RbYMgTe3 in Cmcm by r2SCAN+rVV10 -> gap slope with pressure -108 meV/GPa, calculated gap slope with log volume 2.22 eV, calculated least direct gap slope with log volume 1.31 eV, hydrostatic bulk modulus 20.5 GPa
RhF4 in Fdd2 by r²SCAN -> gap slope with pressure -20.6 meV/GPa, calculated gap slope with log volume 0.65 eV, calculated least direct gap slope with log volume 0.18 eV, log moment slope with log volume 0.03, hydrostatic bulk modulus 31.6 GPa